When the Li-Sr-Ga compound Li2SrGa2 (I4/mmm, no. 139) (+2% (001) biaxial strain) is calculated with GGA-PBEsol, the lowest optical phonon at the zone centre (negative if imaginary) is 69.69 cm⁻¹.
We ran SevenNet-0 (machine-learned potential) on ordered In0.5Sc0.5N (P3m1, no. 156) and found that its lowest optical phonon at the zone centre (negative if imaginary) is 69.14 cm⁻¹.
When ReMn2Cu3Al6 (C2/m) is calculated with PET-OMat-S (machine-learned potential), the lowest optical phonon at the zone centre (negative if imaginary) is 87.95 cm⁻¹.
When Al2GaPAs2 (I-4m2, no. 119) (+1% (001) biaxial strain) is calculated with PET-OMAD-S (machine-learned potential), the lowest optical phonon at the zone centre (negative if imaginary) is 77.64 cm⁻¹.
We ran PBE+D3(BJ) on NbSe2 (niobium selenide) (P-3m1, no. 164) (cell parameters taken from NbS2) and found that its lowest optical phonon at the zone centre (negative if imaginary) is 165.8 cm⁻¹.
When FePd (C2/m) is calculated with PET-OMat-S (machine-learned potential), the lowest optical phonon at the zone centre (negative if imaginary) is 102.4 cm⁻¹.
In the lab, Ga2O3 (C2/m) shows an electronic permittivity of 3.53 (β) and a refractive index of 1.88 (single crystal, at 980 nm, higher of two values). We ran GGA-PBEsol on β-Ga2O3 and found that its lowest optical phonon at the zone centre (negative if imaginary) is 105.7 cm⁻¹, its mean electronic relative permittivity is 4.122 and its long-wavelength refractive index (mean over directions) is 2.030.
When AuAlTe2 (gold aluminum telluride) (P-3m1, no. 164) is calculated with r²SCAN, the lowest optical phonon at the zone centre (negative if imaginary) is 48.10 cm⁻¹.